Calculated properties

[hybrid DFT (HSE06)] Al2AsSb [P3m1], at 1.5 GPa: theoretical energy gap = 1.0 eV
[SOGGA] RhPdCuAl [F-43m, cubic], at 3 gigapascals: DOS within ~0.2 eV of EF = 0.288 states/eV per atom, mean magnitude of the group velocity on the Fermi surface = 6.063 10⁵ m/s
[DFT (LDA)] NiZnSi [P4_2/mmc, tetragonal]: DOS within ~0.2 eV of EF = 0.468 states/eV per atom
[hybrid DFT (HSE06)] AgInI4 [I-4, tetragonal]: theoretical energy gap = 3.2 eV
[DFT (PBEsol)] Sc2Pd3In2 [R-3m, rhombohedral]: DOS within ~0.2 eV of EF = 0.413 states/eV per atom, shear modulus (VRH average) = 39.68 GPa, Young's modulus (Voigt–Reuss–Hill average) = 106.1 GPa, second-order elastic constant C11 = 173.8 GPa, second-order elastic constant C12 = 82.27 GPa, second-order elastic constant C13 = 65.79 GPa
[HISS] CaNiZnAl2 [I4mm, tetragonal], lattice fixed to that of SrNiZnAl2 (remark: without LO-TO splitting): maximum zone-center phonon frequency (no LO-TO splitting) = 288 cm^-1
[DFT (r2SCAN)] ZrTa2W [P4/mmm, tetragonal]: DOS within ~0.2 eV of EF = 1.258 states/eV per atom, mean magnitude of the group velocity on the Fermi surface = 4.010 10⁵ m/s, unscreened plasma energy averaged over polarisation directions = 5.987 eV, in-plane Drude plasma frequency = 6.478 eV, Drude ħω_p (c-axis component) = 4.859 eV, product of resistivity and electron mean free path, averaged over directions = 6.421 10⁻¹⁶ Ω m²
[hybrid DFT (HSE06)] Ba2GaSi [Amm2, orthorhombic] (remark: doubtful: it includes the strain energy of another functional's geometry): E_form = -0.4 eV per atom